DFT results

With PBE+D4, we obtain for InGa$_{2}$AlO$_{6}$ [Cm] (under biaxial strain of +0.8% in the (001) plane) (remark: doubtful) a reciprocal of the direction-averaged inverse hole effective mass of 6.311 m_0. Calculations on a free-standing 2D crystal of gallium selenide with GGA-PBEsol yield a CBM depth below vacuum of 3.78 eV. With r2SCAN meta-GGA, we obtain for tetragonal Ba2HfNbO6 [P4/mmm, tetragonal] (remark: without LO-TO splitting) a highest phonon wavenumber at q = 0 (without LO–TO splitting) of 676 cm⁻¹. Calculations on ErCoAgB$_{2}$ [I$\bar{4}$m2] with GGA-PBEsol yield a lattice constant a of 3.656 Å, a lattice constant c of 9.075 Å, a density of 9.738 g/cm3 and a mean distance to the closest neighbouring atom of 2.169 Å.